First-principles data

K2Zn6O7 (P42/mnm), (100)-oriented surface, 10.8 Å thin film
functional: DFT (r2SCAN)
electron affinity: 3.61 eV

PbFI, sheet, biaxial strain ε∥ = +1.5%
functional: DFT (PBE)
electron affinity: 4.35 eV

ordered Ga0.8Al0.2N (I-4), (100)-oriented surface, 10.6 Å thin film
functional: DFT (PBEsol)
electron affinity: 5.70 eV

ordered WS1.5Se0.5 (Cm), sheet, 1 layer thick
functional: optB88-vdW
remark: doubtful
electron affinity: 3.65 eV

AuAlAsBr (Cc), (010)-oriented surface, 13.7 Å thin film
functional: DFT (PBE)
electron affinity: 3.54 eV

Bi3SbSeTe5 (Cm), sheet, 1 layer thick
functional: DFT-LDA
remark: doubtful
electron affinity: 4.81 eV

zinc-blende GaN (F-43m), (110) surface, 4.8 Å film
functional: HSE06@PBE
electron affinity: 4.02 eV
measured: GaN (wurtzite, P63mc): electron affinity 4.1 eV (298 K)

3R-MoSSe (R3m), sheet, 2-layer
functional: hybrid DFT (HSE06)
remark: doubtful
electron affinity: 3.65 eV

Rb4HCl3 (P4/mmm), (110) surface, 16.2 Å film
functional: DFT (PBEsol)
electron affinity: 0.94 eV

ordered MoSe0.5S1.5 (Cm), sheet, 2-layer
functional: vdW-DF-C09
remark: doubtful
electron affinity: 4.33 eV

Hg2STe (R3m), (11-20) surface, 8.8 Å film
functional: DFT-LDA
electron affinity: 4.73 eV

ordered In0.25Ga0.75N (Cm), (010)-oriented surface, 4.9 Å thin film
functional: HSE06@PBE
electron affinity: 4.28 eV

GaP (gallium phosphide), (110) film, with a thickness of about 12 Å
functional: HSE06@PBE
electron affinity: 3.90 eV

YIn2GaN4 (Cm), (010) surface, 7.1 Å film
functional: DFT (r2SCAN)
electron affinity: 3.39 eV

ordered HgSe0.8Te0.2 (I-4m2), (100)-oriented surface, 8.8 Å thin film
functional: PBEsol+D3
electron affinity: 4.57 eV

BiInTe3 (C2/m), sheet, 2 layers
functional: PBEsol+D3(BJ)
remark: doubtful: the cells may differ in a second way, such as a distortion that only some of them made, so their differences needn't come from the stated change
electron affinity: 5.13 eV

Sc2O3 (scandium oxide) (R-3c), (0001)-oriented surface, 4.8 Å thin film
functional: DFT (r2SCAN)
electron affinity: 1.11 eV

Si2CGe (Cm), (010) surface, 6.8 Å film
functional: RPBE
electron affinity: 4.48 eV

InGaAlSb3 (P3m1), (11-20)-oriented surface, 6.6 Å thin film
functional: DFT (PBEsol)
electron affinity: 4.72 eV

Sn2Ge2Se3S, sheet
functional: PBE0@PBE
remark: doubtful
electron affinity: 3.36 eV

WSeTe (P63mc), sheet, 2-layer
functional: DFT-LDA
remark: doubtful
electron affinity: 3.42 eV

SnS2 (tin disulfide), sheet
functional: DFT (PBEsol)
electron affinity: 5.20 eV

ordered In0.8Al0.2P (R3m), (11-20)-oriented surface, 8.3 Å thin film
functional: DFT (PBEsol)
electron affinity: 3.99 eV

ordered InP0.6As0.4 (I-4m2), (100)-oriented surface, 6.4 Å thin film
functional: WC
electron affinity: 4.42 eV

stishovite (silica) (P42/mnm), (110)-oriented surface, 5.9 Å thin film
functional: PBE+D3(BJ)
electron affinity: 3.88 eV
measured: SiO2 (phase not stated): electron affinity 0.9 eV

ScInO3 (R-3), (0001)-oriented surface, 14.2 Å thin film
functional: RPBE
electron affinity: 2.67 eV

Al4Ga2Se3S3, sheet
functional: DFT-LDA
electron affinity: 3.95 eV

ordered GaSe0.5S0.5 (P-3m1), sheet, 4-layer
functional: vdW-DF-C09
electron affinity: 4.01 eV

CrAsBr (P3m1), sheet, 2-layer
functional: rev-vdW-DF2
remark: doubtful
electron affinity: 5.06 eV

wurtzite AlN (P63mc), (10-10) surface, 8.1 Å film
functional: LAK
electron affinity: 2.88 eV
measured: AlN (wurtzite, P63mc): electron affinity 1.9 eV (298 K)

ordered In0.5Ga0.5As (P3m1), (11-20)-oriented surface, 8.3 Å thin film
functional: r2SCAN0
electron affinity: 3.30 eV

SnSSe, sheet
functional: DFT (PBE)
electron affinity: 5.35 eV